Simulation summary

Within r²SCAN, monoclinic Al3W2MoO12 (space group C2/m) is found to have an average distance from W to its 6 nearest neighbors of 1.952 Å and an average distance from Mo to its 6 nearest neighbors of 2.026 Å.

Ca3Pd2As4 (space group C2/m) was studied in MACE-MPA-0 (machine-learned potential), where its frequency of the lowest Γ-point optical mode (negative values denote imaginary frequencies) equals 53.77 cm^-1.

Within HSEsol, a neutral Ga-on-Au antisite defect (site 2 of 3) in tetragonal Ga3Au4La2Sb (space group P-4m2) (30 atoms per supercell) is found to have an average DOS within approximately ±0.4 eV of the Fermi level of 0.356 states/eV per atom.

The (001) surface of ScGe2 (space group Cmcm) (9.4 Å film) was studied in r2SCAN+SOC, where its average DOS within approximately ±0.2 eV of the Fermi level equals 0.376 states/eV per atom.

Within HSE, Pb substituting for As in lautite (CuAsS) (space group Pnma) (1 in 16) is found to have a substitution energy of 0.6 eV.

Within vdW-DF2, a nanosheet of hexagonal ZnPbSe2 (space group P6_3mc) (layer count 1) (remark: doubtful) is found to have an IP of 3.2 eV.

Within HSE, O substituting for N (site 3 of 3) in Ti4Nb2CN5 (space group C2/m) (1 in 15) is found to have a substitution energy of -1.6 eV.

Ta substituting for Nb in HfNb2Mo3 (space group P4/mmm) (1 in 8) was studied in BEEF-vdW (remark: doubtful: it includes the strain energy of another functional's geometry), where its substitution energy equals -0.1 eV.

Within mBEEF, a substitutional Ag impurity at the Ca site in cubic calcium metasilicate perovskite (1 out of 8) is found to have a theoretical largest Eg near the Fermi energy of 4.489 eV and a theoretical electronic gap between occupied and empty levels of 0.000 eV.

Within optB88-vdW, cubic SnInTa6 (space group Pm-3) is found to have a mean atomic volume of 19 A^3/atom.

The (11-20) surface of trigonal AlGa3As4 (space group P3m1) (4.0 Å thick layer) was studied in GGA-PBEsol, where its electron affinity equals 3.8 eV.

Within rev-vdW-DF2, triclinic SnAl2Si3O11 (space group P1) is found to have a mean atomic volume of 14 A^3/atom.

tetragonal Cr3B2 (space group P4/mbm) was studied in r²SCAN, where its average DOS within approximately ±0.2 eV of the Fermi level equals 0.706 states/eV per atom.

A neutral vacant Co site (next to 8 Co, 2 Pt and 2 Rh) in tetragonal PtCo6Rh (space group P4/mmm) (32 atoms per supercell) was studied in GGA-PBEsol, where its average DOS within approximately ±0.4 eV of the Fermi level equals 1.286 states/eV per atom, its degree of spin polarisation around EF equals -45.68 %, its total spin moment per cell equals 43.86 Bohr magnetons and its max. atomic spin moment ms equals 1.819 Bohr magnetons.

A (110)-oriented slab of AlCuPt (roughly 8 Å in thickness, outermost Cu sites occupied by Co) was studied in HISS, where its average DOS within approximately ±0.2 eV of the Fermi level equals 0.198 states/eV per atom, its degree of spin polarisation around EF equals 13.00 % and its max. atomic spin moment ms equals 2.292 Bohr magnetons.

Within GGA-PBEsol, the (001) surface of tetragonal Pt2Fe (space group I4/mmm) (22.6 Å thick layer) is found to have an average DOS within approximately ±0.2 eV of the Fermi level of 0.809 states/eV per atom, a degree of spin polarisation around EF of -22.52 % and a max. atomic spin moment ms of 2.980 Bohr magnetons.

A substitutional Li impurity at the Mg site in tetragonal Y3Mg4Sr (space group P4/mmm) (1 out of 16) was studied in MS0 (remark: doubtful: it includes the strain energy of another functional's geometry), where its substitution energy equals 0.4 eV.

The (11-20) surface of rhombohedral RbBiF6 (rubidium hexafluorobismuthate) (space group R-3) (11.7 Å thick layer) was studied in HSE (remark: doubtful: it includes the strain energy of another functional's geometry), where its specific surface energy equals 0.1 J m-2.

trigonal La3O8 (space group P-31m) was studied in HSE (remark: doubtful: it includes the strain energy of another functional's geometry), where its ΔHf equals -1.0 eV atom⁻¹.

Within DD-r2SCANH, tetragonal NbTaCu6Se8 (space group I-4m2) is found to have a theoretical largest Eg near the Fermi energy of 2.514 eV and a theoretical electronic gap between occupied and empty levels of 2.514 eV.

Within BLYP, a substitutional P impurity at the Se site in parkerite-type Bi2Rh3Se2 (dopant: P, 12.5%) is found to have an average DOS within approximately ±0.4 eV of the Fermi level of 0.504 states/eV per atom.

The (11-20) surface of RuCoNi2 (space group P-6m2) (7.6 Å film) was studied in r²SCAN, where its magnetic moment per atom equals 1.2 μB per atom.

A nanosheet of tetragonal Li2HOCl (space group P4mm) (layer count 1) was studied in r2SCAN+rVV10 (remark: doubtful), where its IP equals 8.9 eV.

Within GGA-PBEsol, a neutral Rb vacancy (site 2 of 2) in Rb2TlInO4 (space group P2/m) (32-atom cell) is found to have a total spin moment per cell of 0.999 Bohr magnetons and a max. atomic spin moment ms of 0.064 Bohr magnetons.